{"compound": "VTe2", "space_group": "P-3m1", "system": "on the lattice of SnTe2", "method": "BEEF-vdW", "remark": "without LO-TO splitting", "highest phonon wavenumber at q = 0 (without LO–TO splitting) [cm^-1]": 101}
{"compound": "B3AlAsSb3", "space_group": "P3m1", "method": "PBEsol", "remark": "without LO-TO splitting", "highest phonon wavenumber at q = 0 (without LO–TO splitting) [cm^-1]": 621}